Simulation summary

HBr on clean C54-TiSi2(001), associative (non-dissociative) adsorption at 0.64 nm⁻² / RPBE (remark: the thin slab distorts; the surface is metastable, as it has a lower form; at best metastable, as a reacted form is lower in r2SCAN+rVV10) / length of the shortest adsorbate-to-surface Br-Ti bond: 2.89 Å